- 3C-SiC (F-43m), H on C's site: DD-RSH-CAM r_min(H–Si), charge state q = +1 1.61 angstrom, distance of the H atom from the lattice site, charge +1 1.04 angstrom, r_min(H–Si), charge state q = 0 1.61 angstrom, distance of the H atom from the lattice site, charge 0 0.94 angstrom